First-principles data

Q: What does r2SCAN+rVV10 give for Nb substituting for Ta in Ta3Mn (Pm-3n) (1 in 24)?
A: The substitutional energy is 0.04 eV.

Task: estimate the DFT-PBEsol result for a film, in (100) orientation, of Ir3Co (approx. thickness 8 Å, Fe instead of the outermost Co).
Answer: workfunction 5.36 eV

Q: What does optB88-vdW give for a Sn-for-Mg substitution (next to 4 Mg and 12 Zn) in Mg3TiZn8 (P3m1, No. 156) (on 1 of 9 sublattice sites) (remark: doubtful: it includes the strain energy of another functional's geometry)?
A: The substitutional energy is 0.60 eV.

Q: What does DFT-HSE06 give for ZnPb3Se4 (Pm-3m, No. 221) (remark: doubtful: the cell and its end members may not have kept one structure)?
A: The enthalpy of mixing ΔH_mix from the Fm-3m end members PbSe and ZnSe is 117.4 meV/atom.